Relaxed structures from a DFT study of these cases:
- a 2-atom Mg cluster on α-cristobalite SiO2(101) with 2.4 OSiMe3 and 2.4 OH per nm²
- a single Mg adatom on α-cristobalite SiO2(101) with 2.4 OSiMe3 and 2.4 OH per nm²
- a 3-atom Mg cluster on α-cristobalite SiO2(101) with 2.4 OSiMe3 and 2.4 OH per nm²
- a 4-atom Mg cluster on α-cristobalite SiO2(101) with 2.4 OSiMe3 and 2.4 OH per nm²
- a 5-atom Mg cluster on α-cristobalite SiO2(101) with 2.4 OSiMe3 and 2.4 OH per nm²
- a 6-atom Mg cluster on α-cristobalite SiO2(101) with 2.4 OSiMe3 and 2.4 OH per nm²

They can include metastable forms and reference structures, such as a clean host or a free molecule. Learned potentials proposed many of the starting structures, and made any amorphous part.

A slab (C12H48Mg3O64Si36), relaxed in r2SCAN+rVV10 with the first 40 atoms held:
163
Lattice="12.8567 0 0 -2.0524 12.6918 0 0 0 30.6" pbc="T T F"
H 7.08 2.814 2
H 3.353 5.987 2
H -0.375 9.16 2
H 8.755 12.333 2
H 1.73 0.184 2.474
H 10.859 3.357 2.474
H 7.132 6.53 2.474
H 3.405 9.703 2.474
O 5.86 1.102 3.332
O 2.133 4.275 3.332
O 11.262 7.448 3.332
O 7.535 10.621 3.332
Si 6.589 2.542 3.355
Si 2.862 5.715 3.355
Si -0.866 8.888 3.355
Si 8.264 12.061 3.355
Si 2.254 0.294 3.843
O 9.266 0.518 3.774
Si 11.383 3.467 3.843
O 5.539 3.691 3.774
Si 7.656 6.64 3.843
O 1.812 6.864 3.774
Si 3.929 9.813 3.843
O 10.942 10.037 3.774
O 0 2.816 3.898
O 9.129 5.989 3.898
O 5.402 9.162 3.898
O 1.675 12.335 3.898
Si 5.232 0.017 4.345
O 2.383 1.84 4.29
Si 1.505 3.19 4.345
O 11.512 5.013 4.29
Si 10.634 6.363 4.345
O 7.785 8.186 4.29
Si 6.907 9.536 4.345
O 4.058 11.358 4.29
O 7.806 2.577 4.414
O 4.078 5.75 4.414
O 0.351 8.923 4.414
O 9.48 12.096 4.414
Si 9.104 1.722 4.836
Si 5.377 4.892 4.847
Si 1.649 8.069 4.84
O 10.41 2.671 4.867
O 6.681 5.845 4.867
O 2.957 9.016 4.866
Si 10.778 11.235 4.855
O -0.774 12.191 4.866
O 5.281 0.634 5.837
O 10.674 7.003 5.827
O 6.938 10.155 5.844
O 1.518 3.802 5.85
O 8.883 1.119 6.311
O 5.182 4.295 6.333
O 1.43 7.486 6.324
O 10.59 10.641 6.347
O 9.622 5.072 7.229
O 2.129 11.409 7.248
Si 4.846 0.189 7.325
O 0.497 1.89 7.314
Si 10.256 6.557 7.32
O 5.888 8.229 7.262
Si 6.515 9.716 7.34
Si 1.128 3.376 7.362
O 11.103 0.575 7.648
Si 9.606 1.16 7.75
O 7.385 3.77 7.72
O 3.643 6.938 7.657
Si 5.873 4.326 7.794
Si 2.146 7.526 7.769
O -0.103 10.098 7.786
Si -1.613 10.669 7.829
O 3.74 1.221 7.888
O 9.145 7.571 7.903
O 5.404 10.728 7.938
O 0.028 4.381 7.995
O 6.121 0.241 8.311
Si 12.555 0.881 8.297
O 9.696 2.671 8.325
O 2.428 3.441 8.317
Si 8.882 4.064 8.26
O 11.549 6.61 8.28
Si 5.11 7.228 8.269
O 7.782 9.769 8.334
Si 1.395 10.421 8.307
O 5.922 5.836 8.384
O 2.218 9.028 8.372
O -1.544 12.181 8.407
O 8.736 0.244 8.742
Si 3.65 2.521 8.844
O 5.015 3.386 8.781
O 1.295 6.592 8.761
O 10.353 9.75 8.812
Si 5.325 12.067 8.848
Si -0.076 5.744 8.867
Si 9.004 8.861 8.877
O 12.443 1.477 9.803
O 8.91 4.657 9.768
O 5.042 7.827 9.776
O 1.43 11.05 9.803
H 12.06 2.352 9.918
H 4.653 8.699 9.904
H 1.052 11.924 9.939
H 8.425 5.467 9.954
O 3.404 2.016 10.35
O -0.305 5.423 10.426
O 8.72 8.351 10.366
H 0.017 8.525 10.434
O 5.144 11.688 10.398
H 7.688 2.131 10.684
H 11.181 8.21 10.818
H 5.988 1.734 10.947
H 3.93 4.989 11.178
C -0.661 8.159 11.21
H 9.887 0.269 11.344
C 6.985 1.674 11.387
H 0.969 3.695 11.382
H 6.901 6.029 11.415
H 6.384 9.87 11.363
H 2.276 6.829 11.487
H 5.284 3.997 11.717
Si -0.157 6.451 11.74
Si 5.426 12.609 11.765
Si 3.2 2.704 11.853
C 4.241 4.248 11.918
Si 8.096 8.137 11.886
H 0.851 2.045 11.986
H -0.59 8.861 12.046
C 1.386 2.991 12.104
H 8.518 5.652 12.058
C 7.674 6.339 12.126
H 5.662 8.456 12.127
C 6.532 9.114 12.134
C 7.241 12.61 12.192
H 6.997 2.287 12.293
C 1.611 6.553 12.31
H 7.62 11.632 12.489
H 1.976 5.627 12.75
H 10.584 5.66 12.758
H 3.346 11.751 12.75
H 3.309 0.496 12.945
H 4.192 4.724 12.901
H 9.685 9.735 12.889
H 9.471 0.61 13.022
H 4.846 1.344 13.143
C 3.766 1.475 13.127
H 1.184 3.369 13.11
C 11.629 5.712 13.069
H 7.238 6.22 13.123
H 1.69 7.337 13.07
H 10.253 8.088 13.149
C 9.363 8.714 13.12
H 6.566 9.62 13.101
C 4.38 11.835 13.094
H 11.958 4.694 13.288
H 4.73 10.829 13.325
H 11.681 6.287 13.996
H 4.383 12.416 14.019
H 3.453 1.806 14.122
H 8.924 8.725 14.122
Mg -1.79 12.408 14.205
Mg 0.734 10.461 14.669
Mg 2.226 0.158 16.73

A slab (C12H48Mg3O64Si36), relaxed in r2SCAN+rVV10 with the first 40 atoms held:
163
Lattice="12.8567 0 0 -2.0524 12.6918 0 0 0 30.6" pbc="T T F"
H 7.08 2.814 2
H 3.353 5.987 2
H -0.375 9.16 2
H 8.755 12.333 2
H 1.73 0.184 2.474
H 10.859 3.357 2.474
H 7.132 6.53 2.474
H 3.405 9.703 2.474
O 5.86 1.102 3.332
O 2.133 4.275 3.332
O 11.262 7.448 3.332
O 7.535 10.621 3.332
Si 6.589 2.542 3.355
Si 2.862 5.715 3.355
Si -0.866 8.888 3.355
Si 8.264 12.061 3.355
Si 2.254 0.294 3.843
O 9.266 0.518 3.774
Si 11.383 3.467 3.843
O 5.539 3.691 3.774
Si 7.656 6.64 3.843
O 1.812 6.864 3.774
Si 3.929 9.813 3.843
O 10.942 10.037 3.774
O 0 2.816 3.898
O 9.129 5.989 3.898
O 5.402 9.162 3.898
O 1.675 12.335 3.898
Si 5.232 0.017 4.345
O 2.383 1.84 4.29
Si 1.505 3.19 4.345
O 11.512 5.013 4.29
Si 10.634 6.363 4.345
O 7.785 8.186 4.29
Si 6.907 9.536 4.345
O 4.058 11.358 4.29
O 7.806 2.577 4.414
O 4.078 5.75 4.414
O 0.351 8.923 4.414
O 9.48 12.096 4.414
Si 9.103 1.722 4.835
Si 5.377 4.891 4.848
Si 1.648 8.069 4.84
O 10.41 2.671 4.867
O 6.681 5.845 4.867
O 2.957 9.016 4.866
Si 10.778 11.235 4.854
O -0.774 12.191 4.866
O 5.285 0.637 5.835
O 1.52 3.805 5.848
O 10.676 7.002 5.828
O 6.935 10.152 5.846
O 8.88 1.118 6.31
O 5.183 4.295 6.336
O 1.431 7.486 6.325
O 10.589 10.64 6.344
O 9.609 5.077 7.227
O 2.133 11.414 7.245
Si 4.847 0.196 7.323
O 0.49 1.895 7.304
Si 10.251 6.56 7.319
O 5.883 8.235 7.276
Si 6.515 9.721 7.346
Si 1.123 3.38 7.358
O 11.101 0.571 7.641
Si 9.606 1.162 7.747
O 7.379 3.767 7.735
O 3.639 6.937 7.664
Si 5.868 4.326 7.801
Si 2.143 7.528 7.771
O -0.099 10.103 7.778
Si -1.609 10.673 7.824
O 3.74 1.229 7.879
O 9.143 7.58 7.897
O 5.408 10.736 7.946
O 0.024 4.389 7.985
O 6.121 0.249 8.312
Si 12.552 0.883 8.289
O 9.702 2.676 8.314
O 2.42 3.443 8.319
Si 8.88 4.065 8.26
O 11.539 6.611 8.286
Si 5.106 7.229 8.277
O 7.784 9.774 8.338
Si 1.398 10.426 8.302
O 5.92 5.838 8.386
O 2.219 9.033 8.369
O -1.542 12.187 8.398
O 8.735 0.254 8.745
Si 3.641 2.522 8.845
O 5.003 3.393 8.79
O 1.286 6.601 8.765
O 10.36 9.755 8.809
Si -0.082 5.746 8.865
Si 9.01 8.867 8.874
Si 5.324 12.077 8.854
O 12.438 1.48 9.793
O 8.921 4.653 9.77
O 5.035 7.822 9.786
O 1.428 11.056 9.798
H 12.048 2.351 9.909
H 4.649 8.694 9.915
H 1.067 11.938 9.929
H 8.425 5.453 9.966
O 3.384 2.001 10.343
O -0.308 5.413 10.421
O 8.743 8.359 10.367
O 5.141 11.706 10.406
H 0.046 8.513 10.497
H 7.662 2.164 10.705
H 11.198 8.219 10.84
H 5.971 1.735 10.971
H 3.88 4.936 11.235
H 9.884 0.359 11.307
H 6.863 6.053 11.347
C -0.654 8.143 11.251
H 6.405 9.882 11.311
C 6.971 1.688 11.406
H 0.916 3.613 11.403
H 2.26 6.795 11.558
H 5.235 3.957 11.802
Si -0.181 6.416 11.754
Si 5.443 12.628 11.769
Si 3.157 2.633 11.867
Si 8.091 8.134 11.872
H 0.806 1.967 12.03
C 4.181 4.189 11.975
H 8.454 5.636 12.036
C 1.341 2.914 12.125
C 7.625 6.343 12.079
H 5.667 8.509 12.131
H -0.587 8.823 12.104
C 6.55 9.149 12.105
C 7.267 12.651 12.153
H 6.975 2.291 12.319
C 1.578 6.498 12.358
H 7.673 11.669 12.395
H 10.541 5.607 12.713
H 1.928 5.555 12.776
H 3.402 11.738 12.825
H 3.295 0.387 12.878
H 9.504 0.615 13.009
H 4.097 4.658 12.962
C 11.579 5.654 13.047
H 9.654 9.695 12.976
H 4.806 1.266 13.13
C 3.723 1.367 13.101
H 1.157 3.306 13.129
H 7.159 6.23 13.065
H 1.643 7.255 13.146
C 9.342 8.662 13.144
H 6.607 9.687 13.053
C 4.444 11.85 13.131
H 11.906 4.631 13.248
H 10.234 8.039 13.152
H 4.823 10.857 13.373
H 11.611 6.206 13.989
H 4.465 12.45 14.044
H 3.389 1.649 14.105
H 8.886 8.609 14.137
Mg 4.634 7.108 15.249
Mg 5.957 4.164 15.59
Mg 2.789 4.608 16.104

A slab (C12H48Mg3O64Si36), relaxed in r2SCAN+rVV10 with the first 40 atoms held:
163
Lattice="12.8567 0 0 -2.0524 12.6918 0 0 0 30.6" pbc="T T F"
H 7.08 2.814 2
H 3.353 5.987 2
H -0.375 9.16 2
H 8.755 12.333 2
H 1.73 0.184 2.474
H 10.859 3.357 2.474
H 7.132 6.53 2.474
H 3.405 9.703 2.474
O 5.86 1.102 3.332
O 2.133 4.275 3.332
O 11.262 7.448 3.332
O 7.535 10.621 3.332
Si 6.589 2.542 3.355
Si 2.862 5.715 3.355
Si -0.866 8.888 3.355
Si 8.264 12.061 3.355
Si 2.254 0.294 3.843
O 9.266 0.518 3.774
Si 11.383 3.467 3.843
O 5.539 3.691 3.774
Si 7.656 6.64 3.843
O 1.812 6.864 3.774
Si 3.929 9.813 3.843
O 10.942 10.037 3.774
O 0 2.816 3.898
O 9.129 5.989 3.898
O 5.402 9.162 3.898
O 1.675 12.335 3.898
Si 5.232 0.017 4.345
O 2.383 1.84 4.29
Si 1.505 3.19 4.345
O 11.512 5.013 4.29
Si 10.634 6.363 4.345
O 7.785 8.186 4.29
Si 6.907 9.536 4.345
O 4.058 11.358 4.29
O 7.806 2.577 4.414
O 4.078 5.75 4.414
O 0.351 8.923 4.414
O 9.48 12.096 4.414
Si 9.103 1.722 4.836
Si 5.377 4.892 4.847
Si 1.649 8.069 4.84
O 10.41 2.671 4.867
O 6.681 5.845 4.867
O 2.957 9.016 4.866
Si 10.778 11.235 4.855
O -0.774 12.191 4.866
O 5.282 0.638 5.834
O 10.675 7 5.828
O 6.941 10.153 5.845
O 1.517 3.8 5.852
O 8.879 1.12 6.31
O 5.182 4.295 6.335
O 1.431 7.486 6.325
O 10.588 10.64 6.346
O 9.617 5.074 7.235
O 2.12 11.416 7.238
Si 4.839 0.195 7.32
O 0.485 1.898 7.321
Si 10.252 6.559 7.321
O 5.886 8.229 7.263
Si 6.514 9.716 7.34
Si 1.123 3.381 7.365
O 11.096 0.571 7.649
Si 9.6 1.16 7.75
O 7.381 3.769 7.727
O 3.641 6.941 7.665
Si 5.869 4.327 7.798
Si 2.145 7.532 7.77
O -0.106 10.099 7.787
Si -1.616 10.671 7.828
O 3.735 1.23 7.879
O 9.14 7.577 7.897
O 5.4 10.73 7.929
O 0.027 4.393 7.995
O 6.113 0.242 8.309
Si 12.547 0.881 8.299
O 9.693 2.671 8.326
O 2.421 3.444 8.324
Si 8.878 4.064 8.264
O 11.542 6.617 8.286
Si 5.109 7.229 8.273
O 7.776 9.769 8.341
Si 1.393 10.428 8.301
O 5.921 5.838 8.385
O 2.219 9.038 8.366
O -1.548 12.185 8.404
O 8.727 0.245 8.74
Si 3.645 2.522 8.846
O 5.008 3.39 8.785
O 1.29 6.606 8.764
O 10.35 9.754 8.813
Si 5.316 12.066 8.842
Si -0.08 5.754 8.869
Si 9.003 8.861 8.877
O 12.428 1.468 9.808
O 8.908 4.654 9.774
O 5.047 7.83 9.779
O 1.432 11.061 9.794
H 12.051 2.345 9.927
H 4.656 8.7 9.909
H 1.071 11.944 9.927
H 8.43 5.467 9.961
O 3.401 2.003 10.346
O -0.305 5.436 10.429
O 8.73 8.345 10.366
O 5.132 11.681 10.391
H 0.076 8.536 10.466
H 7.693 2.139 10.685
H 11.232 8.251 10.833
H 5.999 1.732 10.967
H 9.898 0.235 11.236
H 3.937 4.95 11.231
C -0.615 8.176 11.233
C 7.002 1.671 11.392
H 0.967 3.67 11.372
H 6.394 9.862 11.362
H 6.918 6.033 11.464
H 2.298 6.792 11.501
Si -0.141 6.454 11.748
Si 5.446 12.603 11.749
H 5.281 3.944 11.77
Si 3.187 2.66 11.864
Si 8.121 8.145 11.894
H 0.831 2.022 11.984
C 4.237 4.197 11.964
C 1.372 2.964 12.099
H 8.549 5.659 12.068
H -0.536 8.867 12.076
C 6.554 9.117 12.142
C 7.278 12.597 12.109
C 7.708 6.348 12.154
H 5.686 8.456 12.151
H 7.023 2.272 12.306
C 1.628 6.525 12.322
H 7.662 11.625 12.419
H 1.974 5.589 12.754
H 10.59 5.675 12.758
H 3.401 11.75 12.809
H 3.295 0.421 12.903
H 9.534 0.622 12.915
H 9.702 9.766 12.878
H 4.181 4.659 12.952
C 3.731 1.4 13.117
H 1.168 3.348 13.101
C 11.635 5.717 13.07
H 1.721 7.302 13.086
H 10.285 8.124 13.142
C 9.392 8.744 13.114
H 6.596 9.636 13.102
C 4.444 11.844 13.117
H 4.813 1.289 13.153
H 7.297 6.232 13.162
H 11.957 4.692 13.274
H 4.806 10.845 13.362
H 11.69 6.277 14.006
H 4.474 12.447 14.028
H 3.392 1.697 14.113
H 8.958 8.757 14.118
Mg 12.285 0.304 14.653
Mg 9.972 2.454 15.311
Mg 7.498 12.022 16.032

A slab (C12H48Mg3O64Si36), relaxed in r2SCAN+rVV10 with the first 40 atoms held:
163
Lattice="12.8567 0 0 -2.0524 12.6918 0 0 0 30.6" pbc="T T F"
H 7.08 2.814 2
H 3.353 5.987 2
H -0.375 9.16 2
H 8.755 12.333 2
H 1.73 0.184 2.474
H 10.859 3.357 2.474
H 7.132 6.53 2.474
H 3.405 9.703 2.474
O 5.86 1.102 3.332
O 2.133 4.275 3.332
O 11.262 7.448 3.332
O 7.535 10.621 3.332
Si 6.589 2.542 3.355
Si 2.862 5.715 3.355
Si -0.866 8.888 3.355
Si 8.264 12.061 3.355
Si 2.254 0.294 3.843
O 9.266 0.518 3.774
Si 11.383 3.467 3.843
O 5.539 3.691 3.774
Si 7.656 6.64 3.843
O 1.812 6.864 3.774
Si 3.929 9.813 3.843
O 10.942 10.037 3.774
O 0 2.816 3.898
O 9.129 5.989 3.898
O 5.402 9.162 3.898
O 1.675 12.335 3.898
Si 5.232 0.017 4.345
O 2.383 1.84 4.29
Si 1.505 3.19 4.345
O 11.512 5.013 4.29
Si 10.634 6.363 4.345
O 7.785 8.186 4.29
Si 6.907 9.536 4.345
O 4.058 11.358 4.29
O 7.806 2.577 4.414
O 4.078 5.75 4.414
O 0.351 8.923 4.414
O 9.48 12.096 4.414
Si 9.104 1.725 4.833
Si 5.376 4.891 4.847
Si 1.65 8.066 4.842
O 10.413 2.67 4.866
O 6.681 5.844 4.865
O 2.953 9.02 4.868
Si 10.777 11.237 4.852
O -0.771 12.186 4.867
O 5.27 0.649 5.83
O 1.562 3.808 5.84
O 10.696 6.992 5.831
O 6.9 10.133 5.86
O 8.874 1.137 6.31
O 5.169 4.289 6.328
O 1.449 7.472 6.329
O 10.567 10.653 6.343
O 0.462 1.902 7.248
O 9.518 5.105 7.19
O 2.082 11.451 7.237
Si 4.81 0.235 7.315
Si 1.105 3.383 7.33
Si 10.205 6.565 7.309
O 5.792 8.268 7.321
Si 6.461 9.738 7.372
O 11.074 0.598 7.663
Si 9.585 1.204 7.753
O 7.335 3.738 7.762
Si 5.837 4.337 7.799
O 3.59 6.919 7.813
Si 2.096 7.512 7.806
O 9.116 7.631 7.832
O -0.151 10.126 7.8
Si -1.665 10.703 7.833
O 3.696 1.262 7.863
O -0.012 4.419 7.865
O 5.384 10.79 7.972
Si 1.358 10.429 8.247
O 6.067 0.277 8.314
Si 12.535 0.923 8.274
O 9.687 2.722 8.312
Si 8.834 4.094 8.256
O 5.932 5.857 8.347
O 11.448 6.57 8.336
O 2.347 3.439 8.359
Si 5.083 7.237 8.352
O 2.168 9.044 8.355
O 7.735 9.778 8.363
O -1.57 12.216 8.399
O 8.693 0.312 8.739
O 4.939 3.434 8.786
Si -0.144 5.7 8.846
O 1.182 6.627 8.786
O 10.312 9.787 8.82
Si 3.596 2.538 8.86
Si 8.975 8.871 8.866
Si 5.286 12.135 8.869
O 12.465 1.559 9.76
O 8.884 4.723 9.75
O 1.433 11.05 9.79
H 12.13 2.454 9.872
H 8.36 5.508 9.94
O 5.134 7.802 9.861
H 1.038 11.923 9.944
H 4.403 8.252 10.313
O 8.754 8.293 10.34
O 3.378 1.988 10.354
H 7.564 2.315 10.365
O -0.332 5.189 10.356
O 5.096 11.876 10.446
H -0.126 8.133 10.653
H 10.987 7.948 10.857
H 5.972 1.916 11.004
H 3.314 5.024 11.004
H 6.347 9.842 11.019
H 6.599 6.247 11.114
C 7.038 1.923 11.238
H 7.949 12.14 11.198
H 9.914 1.201 11.283
C -0.909 7.791 11.341
H 4.882 4.362 11.479
Mg 2.314 10.042 11.486
H 0.726 3.268 11.563
Si 7.671 0.222 11.666
C 9.542 0.279 11.736
C 3.826 4.414 11.755
Si -0.56 6.02 11.793
Si 8.008 8.173 11.824
Si 3.122 2.692 11.855
H 0.943 1.585 12.038
C 7.243 6.48 11.965
C 6.751 9.52 11.977
H 7.206 2.631 12.055
H 10.055 5.021 12.06
H 7.983 5.687 12.094
C 1.301 2.603 12.207
H -0.861 8.438 12.22
H 1.801 6.533 12.269
H 7.188 10.384 12.48
H 5.902 9.18 12.58
H 3.758 4.941 12.709
C 10.958 5.077 12.668
H 9.901 0.248 12.768
H 11.309 4.053 12.829
C 0.986 6.056 12.82
H 6.599 6.462 12.85
H 3.741 0.632 13.063
H 5.079 1.787 13.121
H 9.803 9.355 13.059
C 3.995 1.693 13.152
H 1.093 2.863 13.248
H 1.328 5.084 13.17
C 9.251 8.42 13.185
H 3.806 12.175 13.189
H 9.97 7.609 13.278
C 4.891 12.289 13.259
H 5.309 11.322 13.543
H 10.707 5.493 13.645
H 0.783 6.672 13.703
Mg 3.49 8.369 13.988
H 7.147 0.302 14.071
H 3.66 2.021 14.14
H 8.705 8.49 14.132
Mg 1.138 10.298 14.372

A slab (C12H48Mg3O64Si36), relaxed in PBEsol with the first 40 atoms held:
163
Lattice="12.8567 0 0 -2.0524 12.6918 0 0 0 30.6" pbc="T T F"
H 7.08 2.814 2
H 3.353 5.987 2
H -0.375 9.16 2
H 8.755 12.333 2
H 1.73 0.184 2.474
H 10.859 3.357 2.474
H 7.132 6.53 2.474
H 3.405 9.703 2.474
O 5.86 1.102 3.332
O 2.133 4.275 3.332
O 11.262 7.448 3.332
O 7.535 10.621 3.332
Si 6.589 2.542 3.355
Si 2.862 5.715 3.355
Si -0.866 8.888 3.355
Si 8.264 12.061 3.355
Si 2.254 0.294 3.843
O 9.266 0.518 3.774
Si 11.383 3.467 3.843
O 5.539 3.691 3.774
Si 7.656 6.64 3.843
O 1.812 6.864 3.774
Si 3.929 9.813 3.843
O 10.942 10.037 3.774
O 0 2.816 3.898
O 9.129 5.989 3.898
O 5.402 9.162 3.898
O 1.675 12.335 3.898
Si 5.232 0.017 4.345
O 2.383 1.84 4.29
Si 1.505 3.19 4.345
O 11.512 5.013 4.29
Si 10.634 6.363 4.345
O 7.785 8.186 4.29
Si 6.907 9.536 4.345
O 4.058 11.358 4.29
O 7.806 2.577 4.414
O 4.078 5.75 4.414
O 0.351 8.923 4.414
O 9.48 12.096 4.414
Si 9.105 1.72 4.849
Si 1.65 8.069 4.849
O 10.416 2.671 4.883
Si 5.379 4.89 4.861
O 6.688 5.846 4.882
O 2.964 9.016 4.882
Si 10.78 11.234 4.866
O -0.768 12.192 4.882
O 5.3 0.632 5.848
O 10.684 6.988 5.844
O 1.511 3.797 5.864
O 6.948 10.146 5.858
O 8.868 1.125 6.334
O 1.407 7.494 6.34
O 5.177 4.3 6.359
O 10.585 10.645 6.366
O 2.153 11.392 7.246
Si 4.872 0.176 7.343
O 0.499 1.877 7.34
O 9.643 5.049 7.269
Si 10.278 6.54 7.348
O 5.922 8.203 7.286
Si 1.135 3.367 7.388
Si 6.543 9.699 7.365
O 3.646 6.943 7.622
O 11.097 0.567 7.652
Si 9.597 1.156 7.779
O 7.382 3.778 7.751
Si 5.863 4.328 7.833
Si 2.147 7.53 7.779
O -0.09 10.105 7.791
O 3.754 1.2 7.915
O 9.156 7.549 7.936
Si -1.606 10.673 7.851
O 5.419 10.7 7.976
O 0.036 4.365 8.054
Si 12.541 0.879 8.331
O 2.445 3.432 8.339
Si 8.878 4.064 8.312
O 11.569 6.607 8.322
Si 5.095 7.232 8.292
Si 1.407 10.429 8.327
O 6.137 0.219 8.354
O 9.688 2.66 8.387
O 2.226 9.027 8.412
O 7.812 9.76 8.368
O 5.896 5.832 8.452
O -1.549 12.18 8.458
O 8.75 0.227 8.791
O 5.023 3.371 8.833
O 1.325 6.585 8.793
O 10.389 9.733 8.849
Si 3.655 2.499 8.885
Si -0.053 5.741 8.922
Si 9.034 8.842 8.916
Si 5.341 12.037 8.902
O 12.403 1.477 9.84
O 8.9 4.646 9.831
O 4.963 7.856 9.791
O 1.442 11.07 9.823
H 12.003 2.359 9.925
H 4.595 8.754 9.862
H 1.123 11.984 9.927
H 8.498 5.514 9.998
O 3.388 1.969 10.384
O 8.774 8.329 10.416
O -0.265 5.448 10.498
O 5.163 11.63 10.454
H 0.252 8.589 10.556
H 11.39 8.303 10.92
H 7.694 2.098 10.97
H 5.984 1.637 11.161
C -0.447 8.213 11.32
H 9.921 0.157 11.449
H 2.467 6.708 11.41
H 0.977 3.671 11.511
C 6.982 1.562 11.618
H 4.068 4.762 11.62
H 6.422 9.812 11.629
H 7.257 5.895 11.819
Si 0.016 6.477 11.807
Si 5.451 12.483 11.876
H 0.71 1.982 12
Si 3.122 2.464 11.962
H 5.794 8.184 11.95
Si 8.261 8.158 11.992
H 9.007 5.74 12.143
C 1.326 2.875 12.186
H 5.302 3.622 12.214
H -0.359 8.889 12.187
C 6.576 8.905 12.232
C 4.245 3.917 12.303
C 1.821 6.481 12.272
C 7.27 12.467 12.292
C 8.109 6.335 12.366
H 6.962 2.093 12.587
H 7.644 11.467 12.557
H 2.139 5.524 12.711
H 3.014 0.122 12.767
H 9.679 10.029 12.82
H 3.396 11.501 12.86
H 1.986 7.266 13.032
H 4.623 0.824 13.093
C 3.545 1.037 13.074
H 10.793 5.86 13.058
C 9.488 8.987 13.125
H 9.502 0.439 13.154
H 1.15 3.203 13.226
C 11.878 5.807 13.232
H 10.453 8.461 13.152
C 4.439 11.63 13.187
H 4.078 4.285 13.337
H 6.446 9.166 13.296
H -0.716 4.753 13.414
H 7.884 6.211 13.442
H 4.847 10.632 13.405
H 3.233 1.269 14.108
H 4.435 12.209 14.125
H -0.754 6.373 14.151
H 9.082 9.004 14.15
Mg 4.683 6.68 15.082
Mg 6.042 3.839 15.648
Mg 2.899 4.231 16.088

A slab (C12H48Mg3O64Si36), relaxed in rev-vdW-DF2 with the first 40 atoms held:
163
Lattice="12.8567 0 0 -2.0524 12.6918 0 0 0 30.6" pbc="T T F"
H 7.08 2.814 2
H 3.353 5.987 2
H -0.375 9.16 2
H 8.755 12.333 2
H 1.73 0.184 2.474
H 10.859 3.357 2.474
H 7.132 6.53 2.474
H 3.405 9.703 2.474
O 5.86 1.102 3.332
O 2.133 4.275 3.332
O 11.262 7.448 3.332
O 7.535 10.621 3.332
Si 6.589 2.542 3.355
Si 2.862 5.715 3.355
Si -0.866 8.888 3.355
Si 8.264 12.061 3.355
Si 2.254 0.294 3.843
O 9.266 0.518 3.774
Si 11.383 3.467 3.843
O 5.539 3.691 3.774
Si 7.656 6.64 3.843
O 1.812 6.864 3.774
Si 3.929 9.813 3.843
O 10.942 10.037 3.774
O 0 2.816 3.898
O 9.129 5.989 3.898
O 5.402 9.162 3.898
O 1.675 12.335 3.898
Si 5.232 0.017 4.345
O 2.383 1.84 4.29
Si 1.505 3.19 4.345
O 11.512 5.013 4.29
Si 10.634 6.363 4.345
O 7.785 8.186 4.29
Si 6.907 9.536 4.345
O 4.058 11.358 4.29
O 7.806 2.577 4.414
O 4.078 5.75 4.414
O 0.351 8.923 4.414
O 9.48 12.096 4.414
Si 9.104 1.718 4.853
O 10.418 2.671 4.893
Si 5.378 4.887 4.867
O 6.689 5.846 4.893
Si 1.649 8.066 4.856
O 2.965 9.016 4.892
Si 10.779 11.231 4.874
O -0.766 12.192 4.891
O 5.294 0.639 5.847
O 10.679 7.008 5.839
O 1.513 3.81 5.863
O 6.937 10.154 5.861
O 8.862 1.105 6.331
O 1.405 7.475 6.345
O 5.174 4.279 6.361
O 10.583 10.625 6.371
O 9.586 5.078 7.241
Si 4.825 0.202 7.338
O 0.46 1.895 7.325
Si 10.23 6.57 7.336
O 5.857 8.232 7.289
O 2.104 11.413 7.257
Si 1.096 3.39 7.381
Si 6.489 9.728 7.365
O 11.087 0.522 7.671
O 3.625 6.885 7.67
Si 9.595 1.146 7.777
O 7.372 3.724 7.778
Si 5.86 4.312 7.838
Si 2.134 7.512 7.794
O -0.108 10.057 7.834
O 3.698 1.245 7.866
O 9.101 7.595 7.895
Si -1.617 10.66 7.865
O -0.022 4.399 8.006
O 5.362 10.748 7.951
Si 12.539 0.871 8.327
O 9.729 2.668 8.345
Si 8.881 4.055 8.296
O 11.503 6.637 8.339
Si 5.088 7.213 8.302
Si 1.399 10.415 8.341
O 6.077 0.264 8.371
O 2.383 3.463 8.372
O 5.938 5.833 8.426
O 2.25 9.026 8.397
O 7.74 9.788 8.399
O -1.52 12.184 8.44
O 8.709 0.262 8.797
O 4.982 3.392 8.843
O 1.268 6.607 8.813
Si 3.609 2.517 8.877
Si -0.113 5.754 8.912
Si 8.976 8.863 8.916
O 10.333 9.76 8.866
Si 5.29 12.076 8.898
O 12.409 1.469 9.841
O 8.931 4.642 9.818
O 4.98 7.813 9.818
O 1.449 11.044 9.848
H 11.976 2.333 9.947
H 4.55 8.679 9.928
H 8.469 5.476 10.003
H 1.1 11.943 9.984
O 3.358 1.952 10.372
O 8.718 8.307 10.405
O -0.332 5.425 10.483
O 5.121 11.681 10.457
H 0.088 8.563 10.553
H 7.753 2.171 10.84
H 11.227 8.266 10.897
H 6.037 1.748 11.03
H 9.934 0.23 11.337
H 3.908 4.887 11.319
C -0.617 8.188 11.31
H 0.899 3.613 11.449
H 6.349 9.826 11.416
C 7.026 1.677 11.504
H 2.315 6.756 11.508
H 6.948 5.954 11.557
Si -0.14 6.453 11.811
Si 5.467 12.593 11.837
Si 3.129 2.58 11.915
H 5.25 3.869 11.883
Si 8.104 8.121 11.95
H 0.752 1.959 12.083
C 4.192 4.118 12.053
H 5.644 8.363 12.132
C 1.313 2.901 12.175
H 8.61 5.637 12.152
C 7.743 6.306 12.238
H -0.546 8.868 12.173
C 6.5 9.05 12.178
C 7.305 12.563 12.204
H 7.003 2.254 12.442
C 1.649 6.526 12.355
H 7.678 11.566 12.474
H 1.992 5.596 12.824
H 3.235 0.299 12.881
H 10.6 5.67 12.873
H 9.63 9.819 12.946
H 3.418 11.681 12.898
H 9.573 0.549 13.047
C 3.666 1.278 13.138
H 4.108 4.572 13.054
H 1.76 7.336 13.095
H 4.754 1.171 13.192
H 1.142 3.301 13.189
C 11.657 5.719 13.166
H 10.268 8.182 13.228
C 9.35 8.78 13.183
H 6.502 9.533 13.166
C 4.463 11.82 13.212
H 7.346 6.195 13.264
H 11.989 4.694 13.389
H 4.859 10.834 13.487
H 3.306 1.541 14.145
H 11.73 6.307 14.095
H 4.468 12.45 14.115
H 8.893 8.775 14.187
Mg 4.639 7.033 15.398
Mg 6.085 4.034 15.7
Mg 2.807 4.394 16.22
